First-principles data

According to PBEsol, Dy-substituted wurtzite AlN (8.33% cation-site substitution) (fully relaxed Al44Dy4N48 supercell, one special quasi-random structure) has a longitudinal sound speed along c at open circuit of 9.22 km/s.
At the PBEsol level, Y-substituted wurtzite GaN (16.7% cation-site substitution) ((0001) film, 0% biaxial strain, one Ga40Y8N48 SQS) (remark: not checked against measurements) shows a longitudinal sound speed along c at open circuit of 6.93 km/s.
According to r2SCAN+rVV10, B-substituted wurtzite GaN (4.17% cation-site substitution) ((0001) film, +3% biaxial strain, one Ga46B2N48 SQS) (remark: not checked against measurements) has a longitudinal sound speed along c at open circuit of 7.92 km/s.
At the r2SCAN level, Ca and Si co-doped wurtzite AlN (16.7% and 16.7% of cation sites, respectively) ((0001) film, +3% biaxial strain, one Al32Ca8Si8N48 SQS) (remark: not checked against measurements) shows a longitudinal sound speed along c at open circuit of 9.41 km/s.
According to PBEsol, Lu-substituted wurtzite GaN (8.33% cation-site substitution) (fully relaxed Ga44Lu4N48 supercell, one special quasi-random structure) (remark: not checked against measurements) has a longitudinal sound speed along c at open circuit of 7.14 km/s.
At the r2SCAN+rVV10 level, wurtzite Al0.67Sc0.33N with Mg on 8.33% of the cation sites and Ti on 8.33% of the cation sites (stress-free, one quasi-random Al24Sc16Ti4Mg4N48 cell) shows a longitudinal sound speed along c at open circuit of 8.07 km/s.
According to LDA, wurtzite ZnO with Mg on 58.3% of the cation sites (stress-free, one quasi-random Mg28Zn20O48 cell) (remark: not checked against measurements) has a longitudinal sound speed along c at open circuit of 7.18 km/s.
According to PBEsol, wurtzite Al0.67Sc0.33N with La on 2.08% of the cation sites (stress-free, one quasi-random Al31Sc16LaN48 cell) has a longitudinal sound speed along c at open circuit of 8.34 km/s.